Calculated properties

A15 IrTi3
functional: DFT-PBEsol
energy of formation: -0.59 eV/atom

GaAl4P2As3 in Imm2, (100) surface, 7.9 Å film
functional: hybrid DFT (HSE06)
calculated smallest direct gap: 2.383 eV